Calculated properties

compound & space group & case & theory & remark & result \\
\hline
CdZn6O7 & C2 & N substituting for O (site 1 of 4), 7.14% N & r2SCAN & - & calculated widest gap near the Fermi level 0.345 eV; calculated gap between filled and empty levels 0.345 eV \\
Fe3CuSb12 & R-3 & neutral Fe vacancy, 32-atom cell & r2SCAN & doubtful & mean outward shift of the defect site's first shell of neighbours -0.030 Å; largest shift of a host atom 0.126 Å \\
Fe$_{6}$Co intermetallic & R$\bar{3}$ & (11$\bar{2}$0)-oriented surface, d$_{slab}$ = 10.5 Å & LDA & - & density of states within about 0.2 eV of the Fermi level 1.074 states/eV per atom; spin polarisation near the Fermi level -6.22 %; largest spin moment on one atom 2.812 μB \\
Ti$_{3}$SiO$_{8}$ & P2/m & $\mathrm{Bi_{Si}}$ center, sublattice concentration 1/4 & mBEEF & doubtful: it includes the strain energy of another functional's geometry & substitution energy 6.04 eV \\
ScAg$_{2}$Zn intermetallic & Cmcm & (0 0 1)-oriented surface, d$_{slab}$ = 9.2 Å & SG4 & - & density of states within about 0.2 eV of the Fermi level 0.762 states/eV per atom \\
Mg4Ag3Sn & R-3m & neutral Mg-on-Sn antisite, 32-atom cell, from the pure elements & PET-MAD-S 1.6 (machine-learned potential) & - & formation energy 0.29 eV \\
IrSn$_{2}$ intermetallic & Fm$\bar{3}$m & - & PBEsol & - & density of states within about 0.4 eV of the Fermi level 0.433 states/eV per atom \\
barium lutetium bismuth oxide Ba$_{2}$LuBiO$_{6}$ & C2/m & - & PBEsol & - & calculated widest gap near the Fermi level 1.746 eV; calculated gap between filled and empty levels 1.746 eV \\
gold indium aluminum telluride Au$_{2}$InAlTe$_{4}$ & I$\bar{4}$2m & - & Hartree-Fock & - & volume 34.4 Å³/atom \\
YbIn$_{3}$ intermetallic & Pm$\bar{3}$m & (1 1 1)-oriented surface, d$_{slab}$ = 7.9 Å & r2SCAN & - & calculated band gap 0.00 eV \\
Cs$_{2}$ZrCl$_{4}$Br$_{2}$ & C2/m & (1 1 0)-oriented surface, d$_{slab}$ = 12.7 Å & HSE06 & - & surface energy 0.09 J/m2 \\
Ti$_{6}$Sn$_{2}$Pt intermetallic & P$\bar{6}$2m & - & HISS & - & calculated band gap 0.00 eV \\
vanadium nickel germanide VNiGe & Pnma & (0 0 1)-oriented surface, d$_{slab}$ = 10.5 Å & HSE06 & - & density of states within about 0.2 eV of the Fermi level 0.543 states/eV per atom \\
thallium mercury gallium fluoride TlHgGaF$_{6}$ & P312 & - & SevenNet-l3i5 (machine-learned potential) & - & formation energy -2.12 eV/atom \\
Ti$_{6}$BP$_{2}$ & P$\bar{6}$2m & - & PBEsol & - & formation energy -1.02 eV/atom \\
lead tin sulfide Pb$_{2}$SnS$_{3}$ & Pmmn & (1 1 0)-oriented surface, d$_{slab}$ = 11.7 Å & TASK & - & ionization energy 4.38 eV \\
ZrTa$_{2}$ intermetallic & P6$_{3}$/mmc & - & PBEsol & - & bulk modulus 165 GPa \\
La$_{2}$Rh$_{2}$Zn intermetallic & C2/c & (0 0 1)-oriented surface, d$_{slab}$ = 11.5 Å & HISS & - & calculated band gap 0.00 eV \\
Cs$_{2}$HOCl & - & (010) thin film, ~9 Å thick, indexed on the ordered crystal's axes, outermost Cs replaced by K & r2SCAN & - & calculated band gap 3.94 eV \\
Ca2CoC & I-42d & Sr substituting for Ca, 1 in 12 & r2SCAN & - & substitution energy 0.29 eV \\
tantalum tungsten boride Ta$_{3}$W$_{3}$B$_{4}$ & Cm & $\mathrm{N_{B}}$ center (site 1 of 3), sublattice concentration 1/12 & vdW-DF3-opt2 & doubtful: it includes the strain energy of another functional's geometry & substitution energy 1.69 eV \\
gadolinium cobalt silicide GdCo$_{2}$Si$_{2}$ & I4/mmm & neutral $\mathrm{N_{i}}$ center, supercell of 40 atoms & PBEsol & - & largest shift of a host atom 0.418 Å \\
CuBiSe2 & Pnma & Te substituting for Se (4-fold site), 1 in 16 & LDA & doubtful: it includes the strain energy of another functional's geometry & substitution energy 0.34 eV \\
scandium iridium oxide Sc$_{6}$IrO$_{12}$ & R$\bar{3}$ & - & r2SCAN & - & elastic constant C33 307.3 GPa; elastic constant C44 95.91 GPa; largest spin moment on one atom 1.368 μB; Poisson's ratio (Hill average) 0.311; longitudinal speed of sound in a polycrystal 7.442 km/s; transverse speed of sound in a polycrystal 3.896 km/s \\